LDA (VWN) run on AlGeTe3 in P-31m finished: theoretical band-gap energy = 0.89 eV